formula & symmetry & case & theory & result \\
\hline
NbW₂Mo₂Si₁₀ & Fmmm, no. 69 & +1.6% equibiaxial strain in (100), other strain components zero & PBEsol & N(E) within ~0.4 eV of EF 0.226 states/eV per atom; strain energy 11.84 meV/atom; average in-plane stress (tensile positive) 8.530 GPa \\
Ti₃WSi₈ & Amm2, no. 38 & - & r2SCAN & N(E) within ~0.4 eV of EF 0.446 states/eV per atom \\